DFT results

| formula | symmetry | system | experimental value | method | remark | result |
|---|---|---|---|---|---|---|
| LaRu$_3$Si$_2$ | P6/mmm | initial symmetry P6/mmm | - | PBEsol | - | formation energy -0.63 eV/atom |
| 4H-tin diselenide | - | -4.5% biaxial strain parallel to (0001) | unstrained SnSe2 (P-3m1): band gap 1.0 eV | PBE+D3(BJ) | doubtful: the gap is so narrow that the bands may be crossed or inverted | calculated band gap 0.07 eV |
| zinc-blende GaAs | F-43m | +2% biaxial strain in the (001) plane | - | GFN1-xTB (tight binding) | - | energy relative to the unstrained cell 4.703 meV/atom; mean in-plane stress, positive in tension 1.533 GPa |
| KCd4P3 | R-3m | -1.5% biaxial strain in the (0001) plane | - | HSEsol | - | calculated band gap 0.65 eV |
| gamma-germanium telluride | Pnma | - | GeTe (amorphous): optical gap 0.7 eV (298 K, Tauc extrapolation, optical absorption) | rev-vdW-DF2 | - | calculated band gap 0.42 eV |
| InAuO | P-42m | - | - | HSE06 | - | calculated band gap 0.00 eV |
| HfCl4 | P2/c | +1% uniaxial strain along [001], other dimensions held | - | LDA | - | calculated band gap 3.72 eV |
| WCu | R$\bar{3}$m | - | - | MACE-MPA-0 (machine-learned potential) | - | formation energy 0.41 eV/atom |
| In3GaNAs3 | Pm | - | - | PET-OMAD-S (machine-learned potential) | - | elastic Debye temperature 264.8 K |
| CaPd2As2 | I4/mmm | -4.5% biaxial strain in the (001) plane, other dimensions held | - | PBEsol | without LO-TO splitting | highest zone-center phonon 308 cm-1 |
| aluminum niobate (AlNbO$_4$) | Cmmm | +3% strain along [001], no Poisson relaxation | - | LDA | - | energy relative to the unstrained cell 13.81 meV/atom; uniaxial stress, positive in tension 14.75 GPa |
| Cu$_6$InAuS$_4$ | R$\bar{3}$ | -1.5% biaxial strain parallel to (10$\bar{1}$0) | - | PBEsol | - | calculated band gap 0.00 eV |